Q: What does r2SCAN+rVV10 give for the reaction SiH2(g) → SiH2* (addition to dangling bonds; the Si atom bridges the two sites) at the two atoms of one dimer (bare Si and bare Si) on otherwise Cl-covered Si(001)-2×1 (2.36 nm² cell) (remark: not checked against measurements; a structure isn't fully relaxed)?
A: The E(product) − E(separated reactants) is -3.95 eV.

Task: estimate the optB88-vdW//r2SCAN+rVV10 result for the reaction HfCl4 → HfCl3* + Cl* at a full inhibitor layer of acetic acid (bound by AcOH → C2H3O* + O* + ½ H2; 3.9 per nm²), less one molecule per cell, on clean Mo(110) (1.54 nm² supercell) (remark: not checked against measurements).
Answer: energy of the adsorbed products relative to the separated reactants -2.53 eV

Task: estimate the HSE06-D3(BJ)//r2SCAN+rVV10 result for the reaction [C2H3O2]* + Mo(NMe2)4 → NMe2* + [C2H3O2]Mo(NMe2)3 (Mo(NMe2)4 = tetrakis(dimethylamido)molybdenum) at a full inhibitor layer of acetic acid (bound by AcOH + OH* → C2H3O2* + H2O; 3.4 per nm²) on amorphous SiO$_{2}$ surface bearing 4.1 OH groups per nm² (1.45 nm² supercell) (remark: not checked against measurements; one patch of a glass that a learned potential made; the slab has a lower form).
Answer: energy of the adsorbed products relative to the separated reactants -0.86 eV and reaction energy to the fully separated products, referenced to the separated reactants 0.09 eV

Task: estimate the r2SCAN+rVV10 result for the reaction CF3C2H4SH → C3H4F3S* + H* (by S-H scission) on clean Ru(0001) (1.01 nm² supercell) (remark: not checked against measurements).
Answer: energy of the adsorbed products relative to the separated reactants -3.33 eV